First-principles data

* Li8Pb3 in R-3m, holes: r²SCAN with spin–orbit coupling (remark: The undoped crystal's own electrons and holes change the coefficient by 10 μV/K or more up to 10²⁰ per cm³ at 300 K, up to 10²¹ at 600 K and up to 10²¹ at 900 K, and the second set's often at heavier doping and lower temperature too. Those values hang on the overlap, and on giving electrons and holes the same relaxation time. r2SCAN can close a real gap. HSE06 gives these bands no gap) S (900 K, doping 1e+21 cm⁻³) 5 μV K⁻¹
* Ag2MnAlSe4 in I-4: r²SCAN with spin–orbit coupling magnetocrystalline anisotropy constant 0.023 MJ/m³, E_MAE 0.028 meV per magnetic atom
* marcasite-type iron diselenide in Pnnm, #58, electrons: HSE06 with spin–orbit coupling S (600 K, doping 1e+18 cm⁻³) -598 μV K⁻¹, S (600 K, doping 1e+19 cm⁻³) -401 μV K⁻¹, S (600 K, doping 1e+20 cm⁻³) -217 μV K⁻¹, S (600 K, doping 1e+21 cm⁻³) -121 μV K⁻¹
* tetragonal AgIn2PSe2 in I-4m2, #119, point defect Cr_In: DD-RSH-CAM (0/-1) defect level above the top of the valence band 0.57 eV, (0/-1) defect level below the bottom of the conduction band 0.54 eV
* hexagonal PdCu6Au in P-6m2, #187, 197Au Mössbauer spectrum: r2SCAN ΔE_Q(Au) 0.46 mm/s, electric field gradient V_zz at Au 4.37 ×10²¹ V/m², η of the EFG at Au 0.00
* hexagonal Ba3(BO3)As in P63/mmc, #194: r²SCAN with spin–orbit coupling intrinsic Seebeck coefficient at 900 K 304 μV K⁻¹
* monolayer Bi2Te3 on Ag(110): r²SCAN+rVV10 change in vacuum level upon adsorption of the 2D material 0.021 eV
* orthorhombic Ba2SiO4 in Pnma, Pm on Ba's site, site 4c at 0.01 0.25 0.19, in the growth that favours it most: r²SCAN with HSE06 band edges (remark: further charges may be stable) defect formation energy with E_F halfway between the VBM and CBM -0.76 eV
* tetragonal LaAuSb2 in P4/nmm, #129: AM05 elastic stiffness coefficient c11 122 GPa, elastic stiffness coefficient c12 52.2 GPa, elastic stiffness coefficient c13 55.5 GPa, elastic stiffness coefficient c33 90.2 GPa, elastic stiffness coefficient c66 47.5 GPa
* rhombohedral IGZO in R3m, #160, point defect Gd_In, in the growth limit that most favours this defect: r²SCAN with HSE06 band edges (remark: further charges may be stable) defect formation energy with E_F halfway between the VBM and CBM 0.69 eV
* monoclinic Ba3Ga2Sb4 in C2/m, #12: HSE06 with spin–orbit coupling intrinsic Seebeck coefficient along the least conductive principal axis at 300 K -6 μV K⁻¹
* monoclinic La2GeSi in C2/m, #12: r2SCAN heat of formation -0.87 eV atom⁻¹
* hexagonal Mg5Hg3 in P63/mcm, #193: r2SCAN electric field gradient V_zz at Hg 13.9 ×10²¹ V/m², η of the EFG at Hg 0.01, size of the Hg NMR quadrupolar coupling C_Q 130 MHz, highest nuclear quadrupole resonance frequency of mercury 65.1 MHz
* tetragonal Mn5Ga2Si in I4/mmm, #139: r²SCAN with spin–orbit coupling orbital magnetic moment of gallium with spins along c -0.001 μ_B, Ga orbital moment for magnetization along the a axis -0.002 μ_B
* hexagonal Zn2InGaO5 in P63/mmc, #194: r²SCAN with spin–orbit coupling intrinsic a-axis thermopower at 900 K -790 μV K⁻¹
* hexagonal Mg2Ni3Ir in P63/mmc, #194, 193Ir Mössbauer spectrum: r2SCAN ΔE_Q(Ir) -1.58 mm/s, electric field gradient V_zz at Ir -10.2 ×10²¹ V/m², η of the EFG at Ir 0.00
* non-crystalline Ge34Sb20Te30S16: r²SCAN with HSE06's shift (remark: a learned potential made the glass; this method failed a lab check: Tauc gap, between like materials) theoretical Tauc gap 0.482 eV
* Ca5ZnGa2 in I4/mcm: r2SCAN electric field gradient V_zz at Zn 0.07 ×10²¹ V/m², η of the EFG at Zn 0.00, size of the Zn NMR quadrupolar coupling C_Q 0.219 MHz, highest nuclear quadrupole resonance frequency of zinc 0.066 MHz, η of the EFG at Ga 0.26
* Ca8AuP5 in I-4: r2SCAN electric field gradient V_zz at Au -3.02 ×10²¹ V/m², η of the EFG at Au 0.00, size of the Au NMR quadrupolar coupling C_Q 40.0 MHz, highest nuclear quadrupole resonance frequency of gold 20.0 MHz
* TlBa2(OH)7 in C2/c, holes: HSE06 with spin–orbit coupling (remark: The holes are so heavy that they may hop rather than move in bands, which the calculation assumes) (S²σ/τ)_max at T = 300 K 6.9 ×10¹⁰ W/(m K² s), (S²σ/τ)_max at T = 600 K 6.6 ×10¹⁰ W/(m K² s), (S²σ/τ)_max at T = 900 K 5.7 ×10¹⁰ W/(m K² s)
* tetragonal Mn2Al3 in I4/mmm, #139: r²SCAN with spin–orbit coupling orbital magnetic moment of manganese with spins along c 0.018 μ_B, Mn orbital moment for magnetization along the a axis 0.014 μ_B
* Co4ZnGe2 in R-3m: r²SCAN with spin–orbit coupling magnetocrystalline anisotropy constant 0.014 MJ/m³, E_MAE 0.0019 meV per magnetic atom
* K2Hg2PtCl8 in C2/m: r²SCAN+rVV10 size of the Hg NMR quadrupolar coupling C_Q 466 MHz, highest nuclear quadrupole resonance frequency of mercury 238 MHz
* orthorhombic Pd7Se4(100)/rhombohedral GeSb2Te4(0001) Schottky contact: r²SCAN+rVV10 with HSE06 band edges (remark: this method failed a lab check: a barrier's change between two metals on one substrate) n-type SBH 0.09 eV, p-type SBH 0.04 eV
* monoclinic Tl2MgPaSe4 in P2/m, #10: r²SCAN+rVV10 Tl 6s orbital occupancy per atom 1.9, band center ε_6s − E_VBM of occupied Tl states -5.45 eV, Tl 6p orbital occupancy per atom 0.9, Pa 6d orbital occupancy per atom 2.4, Pa 5f orbital occupancy per atom 1.8, band center ε_5f − E_VBM of occupied Pa states -0.99 eV
* Sc3Ti in P63/mmc: r²SCAN with spin–orbit coupling orbital magnetic moment of titanium with spins along c -0.019 μ_B, Ti orbital moment for magnetization along the a axis -0.020 μ_B
* monoclinic titanium triselenide in P21/m, #11, holes: HSE06 with spin–orbit coupling S (900 K, doping 1e+19 cm⁻³) -7 μV K⁻¹
* Sc3NiIr in Pmmn: r2SCAN electric field gradient V_zz at Ir -9.16 ×10²¹ V/m², η of the EFG at Ir 0.22
* hexagonal TaFe6P4 in P-6m2, #187: r²SCAN with spin–orbit coupling magnetocrystalline anisotropy constant -1.46 MJ/m³, E_MAE -0.19 meV per magnetic atom
* Ba2PtAu3 in Pmm2: r2SCAN electric field gradient V_zz at Pt 20.9 ×10²¹ V/m², η of the EFG at Pt 0.12
* rhombohedral RbIrCl6 in R-3m, #166: r²SCAN+rVV10 electric field gradient V_zz at Ir -33.0 ×10²¹ V/m², η of the EFG at Ir 0.00
* triclinic CaY3Ti4O12 in P1, #1: r²SCAN+U heat of formation -3.56 eV atom⁻¹